r2SCAN meta-GGA gives Al at the Ir/TaN coincidence phase boundary, (111) plane of Ir against the N-terminated (0001) plane of WC-type TaN (site of lowest segregation energy, one solute atom per 1.02 nm², near-coincidence match of 16:13 surface cells, in-plane rotation 13.9°, misfit accommodated by straining TaN 2.7% and 2.7%) (remark: an idealized interface, with no sites tried inside the TaN) a distance between the aluminum solute and its closest nitrogen neighbor of 1.88 Å, a distance between the aluminum solute and its closest iridium neighbor of 2.52 Å, a Q_Bader(Al solute) of 2.30 e, a Hirshfeld magnetic moment of the aluminum solute of 0.00 Bohr magnetons and an atomic volume of the Al solute (Voronoi) of 15.4 Å^3.